| formula | symmetry | case | functional | result |
|---|---|---|---|---|
| Ta5V | Cmmm, No. 65 | biaxial ε∥ = +1.5%, (010) plane | DFT-r2SCAN | distance from tantalum to the furthest atom in its first coordination sphere 3.408 Å; strain perpendicular to the (010) plane -1.788 % |
| ZrTiTa4Mo6 | C2/m, No. 12 | at 5 gigapascals | DFT-r2SCAN | distance from tantalum to the furthest atom in its first coordination sphere 2.783 Å; ΔV/V0 -2.266 % |